Calculated properties

- Ge₂LaNi₂Zr (P-3m1, trigonal), (11-20) surface, 4.2 Å slab: DFT-PBEsol electron work function 3.70 eV
- CsKRb2Ca4As4 (I4mm): r²SCAN+rVV10 average electron effective mass 0.26 mₑ
- NbTi (I4/mmm, tetragonal), neutral missing niobium atom (v_Nb) (site 2 of 2), Ti-rich limit, 32-atom supercell: r²SCAN+D3(BJ) formation enthalpy 2.43 eV
- Ag₅Cu₃ (R-3m, rhombohedral): EAM (force field) elastic constant C44 33.39 GPa, ω_max(Γ) of the simulation cell 216.4 cm^-1, isotropic Poisson ratio (VRH) 0.355, longitudinal sound speed in the polycrystalline material 4.151 km/s, transverse wave speed c_T in a polycrystalline solid 1.968 km/s, Debye temperature from elastic wave velocities 264.3 K